Simulation summary

With HSE06, we obtain for vanadium (V, which isn't a vacancy) on Ge's site in α-GeTe in R3m a shortest V–Te bond length, q = 0 of 2.84 Å and a magnitude of the V displacement from its lattice site for defect charge 0 of 0.22 Å.